α-PbBiVO5
functional: r2SCAN
electron effective mass: 4.20 electron masses